First-principles data

| crystal | space group | functional | energy of formation [eV/atom] |
|---|---|---|---|
| LiO₄PtRb₃ | C2/c | DFT-r2SCAN | -1.36 |
| ordered W₀.₂₅Mo₀.₇₅Te₀.₅SeS₀.₅ | P3m1 | r2SCAN+rVV10 | -0.60 |
| Ba₂Bi₂CuF₁₄Mg | C2/c | r2SCAN+U | -3.13 |
| Al₄CuRhSr₂ | Amm2 | DFT-r2SCAN | -0.51 |
| Ga2GeBi | I-42d | r2SCAN+rVV10 | 0.07 |
| CsMgNpTe3 | Cmcm | r2SCAN+rVV10 | -1.32 |
| La3Pt2In3 | P-62m | DFT-r2SCAN | -0.96 |
| Br₆CaPuTl | P3̄1c | r2SCAN+rVV10 | -1.81 |
| K₂NpO₆Sr₂ | C2/m | DFT-r2SCAN | -2.81 |
| NiO₆SbV | P3̄1c | r2SCAN+U | -1.72 |
| Li₄Mn₃O₁₆Sn₅ | Cm | r2SCAN+U | -2.04 |
| Ge₂Mg₇Pt | P3m1 | DFT-r2SCAN | -0.39 |
| Ag₂Cl₆TlV | P1 | r2SCAN+U+rVV10 | -1.04 |
| F₂K₃Np₂O₅ | Cmcm | r2SCAN+U | -3.06 |
| BiLa₃Se₂ | P3̄m1 | r2SCAN+rVV10 | -1.93 |
| Al₇Au₂Ca₃ | R3̄m | DFT-r2SCAN | -0.48 |
| CuInPt₂ | I4/mmm | DFT-r2SCAN | -0.44 |
| Ag₂Br₉Cs₃U | P3̄m1 | r2SCAN+U | -1.52 |
| ErPtSb | F4̄3m | DFT-r2SCAN | -1.38 |
| C16H19CrS2 | P-1 | r2SCAN+rVV10 | -0.11 |
| Mn₇Ta₆ | R3̄m | DFT-r2SCAN | -0.09 |
| PuSbO5 | C2/c | DFT-r2SCAN | -2.26 |
| ordered AuI₀.₇₅Cl₀.₂₅ | Cmm2 | r2SCAN+rVV10 | -0.09 |
| C15H13Br4NO4 | P-1 | r2SCAN+rVV10 | -0.18 |